formula, space group, functional, result
LaMgIn, Imma, DFT (r2SCAN), Fermi-level density of states 0.52 per eV per atom
Ba2 Mg1 Mo4 O28 P8, #1, r²SCAN+U shifted to the HSE06 gap, refractive index at 47° from [001] at a wavelength of 589 nm 1.76; index of refraction at 589 nm along a principal axis tilted 39° from b 1.78; n(589 nm) at 38° from the a axis 1.81
Ca1 Cu2 O14 P4, #2, DFT (r2SCAN), electron effective mass m* 10.00 m₀
Au1 La2 Zn3, #25, DFT (r2SCAN), Fermi-level density of states 0.83 per eV per atom
Ag6TiF12, R-3, DFT (r2SCAN), elastic modulus c11 73.0 GPa; elastic modulus c12 53.4 GPa; elastic modulus c13 53.8 GPa; elastic modulus c33 86.2 GPa; elastic modulus c44 7.1 GPa; elastic modulus c14 0.0 GPa
TlSbBr6, C2/c, r²SCAN+rVV10, occupation n_6s per Tl atom 2.0; occupied Tl 6s band centre relative to the VBM -2.95 eV; occupation n_6p per Tl atom 0.8; occupation n_5s per Sb atom 1.4; occupied Sb 5s band centre relative to the VBM -9.83 eV; occupation n_5p per Sb atom 2.4
Al2 Cu4 Zn3, #164, DFT (r2SCAN), bulk modulus B0 132 GPa
Cu2 Hf1 Zn2, #59, DFT (r2SCAN), formation energy per atom -0.14 eV atom⁻¹